| formula | system | functional | remark | result |
|---|---|---|---|---|
| polar orthorhombic (Pca21) HfO2 with Ti on 6.25% of the cation sites | (001) film at +1% biaxial strain, one quasi-random Hf30Ti2O64 cell | r2SCAN+rVV10 | not checked against measurements | calculated band gap (counting any defect levels) 3.4 eV |
| silicon (Si) | interstitial oxygen next to nitrogen at a substitutional site, charge +1, atom: N with 4 Si at 1.93 to 2.08 Å, part of the defect | HSE06 ΔSCF on r2SCAN geometries | such values missed their lab check; one k-point can split like atoms by about 0.3 eV | N 1s core-level binding energy shift relative to substitutional N on the Si site in charge state -1 2.17 eV |
| free pair of neutral boron and tin atoms | lowest electronic state found, classical scattering, repulsive part of the potential, vs. center-of-mass energy | scalar-relativistic r2SCAN | not checked against measurements | diffusion cross-section Q⁽¹⁾ at E = 100 eV 2.63 Å²; diffusion cross-section Q⁽¹⁾ at E = 300 eV 1.47 Å²; diffusion cross-section Q⁽¹⁾ at E = 1000 eV 0.684 Å²; diffusion cross-section Q⁽¹⁾ at E = 3000 eV 0.289 Å² |
| the reaction cyclo[C(C(C)(CH3))CHCHC(CO)CHCH]* → cyclo[C(C(C)(CH3))CHCHC(C)CHCH]* + O* on Ru(10-11) | - | harmonic transition-state theory on optB88-vdW//rev-vdW-DF2 | the same calculation in rev-vdW-DF2 missed its lab check on barriers | log10 k_fwd (s⁻¹) at 200 °C 2.9; log10 k_fwd (s⁻¹) at 300 °C 4.7; log10 k_fwd (s⁻¹) at 400 °C 6.0; log10 of the backward rate constant in site⁻¹ s⁻¹ at 300 °C and unit coverages 0.4 |
| α-phase In2Se3 monolayer | -2% in-plane biaxial strain, relaxed starting from a polar phase, metal coordination number 4 in the lower sublayer and 6 in the upper | HSE06 on r2SCAN+rVV10 geometries | not checked against measurements; another form is lower than the polar one | calculated band gap 1.6 eV |
| amorphous 2:1:3 indium-gallium-zinc oxide | In atom (bonded to 6 O at 2.15 to 2.31 Å), pristine, quenched model 1 | LAK on r2SCAN geometries | such values missed their lab check, which had only other elements; a learned potential made the glass; the sign means little, as η is near 1 | ¹¹⁵In nuclear quadrupole coupling constant (C_Q) -102 MHz |
| gaseous TaF5(NHMe2)⁻ | doublet, anion of: (dimethylamine)pentafluorotantalum | ωB97X-D3(BJ) | - | Hirshfeld partial charge on tantalum 0.54 e; minimum Hirshfeld atomic charge q(F) -0.36 e; maximum Hirshfeld partial charge among the F atoms -0.29 e; Hirshfeld charge on the dimethylamine ligand 0.12 e; Ta Hirshfeld spin population 0.79; lowest integrated spin density on a single F atom (Hirshfeld partitioning) 0.00 |
| gas-phase dissociative ionization e⁻ + NiCp(OH) → NiCp + OH⁺ + 2 e⁻ | - | ωB97M-V//ωB97X-D3(BJ) | not checked against measurements | minimum energy thermochemically required for the reaction at 0 K 16.92 eV |